Simulation summary

ωB97X-D3(BJ) run on gaseous WOF4(AsH3)⁺, doublet, cation of: (arsine)tetrafluorooxotungsten finished: As–W–O angle = 103 °, θ_min(F–W–F) = 80 °, widest angle at tungsten between two W–F bonds = 151 °, smallest F–W–O valence angle = 103 °, maximum F-W-O angle = 106 °